r2SCAN+SOC predicts that the (001) surface plane of Ca₈Y (No. 139) (10.9 Å slab) has a work function Φ of 2.79 eV.
DFT (PBEsol) predicts that MgRuIrGe (No. 216) has a ΔEf of -0.31 eV/atom.
optB88-vdW gives Oᵢ⁰ in ordered In₀.₅Al₂.₅N₂P (No. 8) (36-atom simulation cell, with respect to the elemental phases) (remark: doubtful: it includes the strain energy of another functional's geometry) a defect formation energy of -1.84 eV.
DFT (LDA) gives ScMnNi₄ (No. 216) a density of states N(E) averaged over approximately EF ± 0.4 eV of 0.848 states/eV per atom, a degree of spin polarisation around EF of -35.42 % and a maximum spin magnetic moment on a single atom of 4.018 μB.
Measurements on SiO2 (amorphous) find a mean surface energy of 0.259 J/m² (296 K, surface in air, HF solution calorimetry). PET-MAD-S 1.6 (machine-learned potential) gives the (001) surface of alpha-cristobalite SiO2 (P41212) (10.6 Å film) an E_surf of 2.17 J/m^2.
r2SCAN+SOC gives Mg9LaSc2 (C2/m) a density of states N(E) averaged over approximately EF ± 0.4 eV of 0.832 states/eV per atom.
vdW-DF2 gives Va_{Ca}⁰ in Rb₄CaBr₆ (No. 167) (supercell of 44 atoms) a cell spin magnetic moment of 2 μB and a maximum spin magnetic moment on a single atom of 0.170 μB.
PET-OMAD-S (machine-learned potential) predicts that Sr₃PbTe₄ (No. 123) has a Voigt–Reuss–Hill shear modulus of 19.95 GPa, a Young's modulus (Voigt–Reuss–Hill average) of 50.04 GPa, a second-order elastic constant C11 of 60.44 GPa, a second-order elastic constant C12 of 34.41 GPa, a second-order elastic constant C13 of 7.50 GPa and a second-order elastic constant C33 of 85.84 GPa.
hybrid DFT (HSE06) predicts that FeCoGe₄ (No. 65) has a density of states N(E) averaged over approximately EF ± 0.4 eV of 0.163 states/eV per atom, a degree of spin polarisation around EF of 23.34 % and a maximum spin magnetic moment on a single atom of 1.692 μB.
PET-OMAD-S (machine-learned potential) gives B_{C} in V₄C₂PS (No. 187) (1 out of 8) a substitution energy E_sub of 0.26 eV.
r2SCAN+rVV10 gives copper metasilicate (CuSiO₃) (No. 11) (remark: not the ground state) an a of 2.835 Å, a length of lattice vector b of 8.548 Å and a unit-cell edge length c of 4.609 Å.
DFT (r2SCAN) gives Y2PTe (Cmcm) an atomic volume of 26.0 Å3/atom.